According to RPBE, cobalt substituted for titanium at the (011) twin boundary in C54-structured TiSi2 (1.13 nm² of boundary area per solute atom, cell axes in order of increasing length a, b, c) (remark: not checked against measurements) has a segregation energy from a substitutional site in bulk TiSi2 (negative if bound) (most stable site) of 0.03 eV.